{"compound": "3C-SiC", "space_group": "F-43m", "system": "interstitial Si, in its lowest form at each charge", "method": "HSE", "remark": "not checked against measurements", "transition level (4+/3+) above Ev [eV]": 1.48, "d(ET − EV)/dp, +4/+3 level [meV/GPa]": -4, "d(EC − ET)/dp, +4/+3 level [meV/GPa]": 2}
{"compound": "monoclinic HfO2", "system": "defect pair of carbon at the oxygen position and interstitial hydrogen (C_O–H_i), lowest-energy structure taken separately for each charge", "method": "DD-r2SCAN", "remark": "its two charges lie on unlike sites or axes; not checked against measurements", "transition level (+/-) above Ev [eV]": 3.33, "d(ET − EV)/dp, +1/-1 level [meV/GPa]": 18, "d(EC − ET)/dp, +1/-1 level [meV/GPa]": -10}
{"compound": "beta-Si3N4", "space_group": "P63/m", "system": "Ir on Si's site", "method": "G0W0@r2SCAN + r2SCAN relaxation energies", "remark": "spin-orbit coupling matters here, and is left out; less sure for a partly filled d or f shell; an unsure finite-size correction; the carriers may be the host's own; a charge may not be stable; the host's gap may be too narrow; not converged with the cell's size; not checked against measurements", "transition level (4-/5-) above Ev [eV]": 5.84}
{"compound": "molybdenite (MoS2)", "space_group": "P63/mmc", "system": "palladium at the molybdenum position (PdMo)", "method": "G0W0@r2SCAN + r2SCAN+rVV10 relaxation energies", "remark": "less sure for a partly filled d or f shell; a lower state may be missing; not converged with the cell's size; not checked against measurements", "acceptor level (0/-) above Ev [eV]": 0.60}
{"compound": "ZnInGaO4", "space_group": "R3m", "system": "cobalt at the zinc position (CoZn)", "method": "HSE", "remark": "less sure for a partly filled d or f shell; the host's gap may be too narrow; this method missed its lab check", "donor level (+/0) above Ev [eV]": 1.62, "donor level (+/0) below Ec [eV]": 1.42}